{"formula": "RuRhCo₆", "sg": "No. 25", "xc": "PBEsol", "density of states within about 0.2 eV of the Fermi level [states/eV per atom]": 1.133, "spin polarisation near the Fermi level [%]": -10.36, "largest spin moment on one atom [μB]": 1.636}
{"formula": "Ge₃Si₂C", "sg": "No. 156", "xc": "r2SCAN", "lattice constant a [Å]": 3.693, "lattice constant c [Å]": 18.49, "density [g/cm³]": 4.351, "mean distance to the nearest neighbour [Å]": 2.189, "shortest distance from Ge to its first shell of neighbours [Å]": 2.021, "longest distance from Ge to its first shell of neighbours [Å]": 2.458}
{"formula": "PtN2O2", "sg": "R-3m", "case": "-1.2% uniaxial strain along [1-100]", "xc": "rev-vdW-DF2", "median energy of the optical transitions [eV]": 4.743, "energy relative to the unstrained cell [meV/atom]": 1.175, "uniaxial stress, positive in tension [GPa]": -2.122}
{"formula": "Mg6SnO8", "sg": "Fm-3m", "case": "+0.75% biaxial strain in the (001) plane", "xc": "optB88-vdW", "calculated smallest direct gap [eV]": 3.936}
{"formula": "NiMo7", "sg": "P4/mmm", "xc": "EAM (force field)", "shear modulus (Hill average) [GPa]": 110.9, "Young's modulus (Hill average) [GPa]": 286.2, "elastic constant C11 [GPa]": 375.4, "elastic constant C12 [GPa]": 160.3, "elastic constant C13 [GPa]": 149.0, "elastic constant C33 [GPa]": 374.9}
{"formula": "RbCdCl₂Br", "sg": "No. 123", "xc": "HSE06", "calculated band gap [eV]": 2.6}
{"formula": "Pd₉Ni₂Au", "sg": "No. 123", "xc": "LDA", "calculated band gap [eV]": 0.0}
{"formula": "SiSe₂", "sg": "No. 72", "case": "under uniaxial strain of -1.5% in the [100] direction", "xc": "r2SCAN+rVV10", "hole mass (harmonic mean over directions) [m_e]": 1.470}